DFT results

At the HSE06 level, MgSnPAs in I212121 (on the lattice of CdSnPAs) shows a calculated band gap of 1.56 eV.
According to mBJ, MgZn₂S₂Te in #156 (in the unit cell of CdZn₂S₂Te) has a calculated band gap of 1.78 eV.
According to r²SCAN, SrSi₄O₉ in #5 (remark: without LO-TO splitting) has a top optical phonon of 1046 cm⁻¹.
At the r²SCAN level, NbRu₂Pt in #123 (applied [100]–[001] shear of +1.12%) shows a mean distance to the nearest neighbour of 2.730 Å, a shortest distance from Ru to its first shell of neighbours of 2.730 Å and a longest distance from Ru to its first shell of neighbours of 2.771 Å.
At the HSEsol level, Hf₃NbCN₃ in #47 (in the unit cell of Hf₃ZrCN₃) shows a density of states within about 0.2 eV of the Fermi level of 0.246 states/eV per atom.
According to B1WC, half-Heusler LiZnAs in #216 (under 1.5 GPa pressure) has a calculated smallest direct gap of 1.668 eV. In experiments on LiZnAs (F-43m) at ambient pressure, the band gap is 1.51 eV.
According to rVV10, SrCdAsI in R-3m (+2% biaxial strain in the (0001) plane) (remark: without LO-TO splitting) has a top optical phonon of 162 cm⁻¹.
At the r²SCAN level, Au₇Cu in #225 shows a density of states within about 0.2 eV of the Fermi level of 0.295 states/eV per atom.